| formula | symmetry | system | theory | remark | result |
|---|---|---|---|---|---|
| MgMo2O4 | Fd-3m | temperature: 300, mass of: Mg, mass: 240.0 | Boltzmann equation in r2SCAN+U, with Mg's mass set to 240 | without scattering by spins | orientation-averaged phonon thermal conductivity at room temperature from the Boltzmann transport equation using r²SCAN+U and a modified mass for one element 18.62 W/(m·K); lattice thermal conductivity along the most conductive direction at room temperature from the Boltzmann transport equation (r2SCAN+U, atomic mass of one element changed) 18.62 W/(m·K); minimum over directions of the lattice thermal conductivity κl at room temperature from r2SCAN+U Boltzmann transport with mass substitution on one element 18.62 W/(m·K); κL,max/κL,min at room temperature with the mass of one element modified (r²SCAN+U, BTE) 1.00; directionally averaged lattice thermal conductivity of the isotopically pure crystal at room temperature from the Boltzmann transport equation using r²SCAN+U, with an altered atomic mass for one element 20.38 W/(m·K); κ_lat(300 K) along the a axis from the BTE with r2SCAN+U force constants and mass substitution on one element 18.62 W/(m·K) |
| Ba3CrSe5(0001) surface | P6_3/mcm | - | r2SCAN | - | surface formation energy 0.53 J/m² |
| ScGa(BO3)2 | R-3 | - | r2SCAN | - | cell volume per atom 9.3 Å³/atom |
| defect chalcopyrite HgGa2Se4 | - | - | G0W0 from r2SCAN (with r2SCAN's spin-orbit coupling added) | - | calculated lowest direct G₀W₀ quasiparticle gap including SOC 1.96 eV; smallest vertical gap minus band gap by single-shot GW including spin-orbit effects 0.00 eV |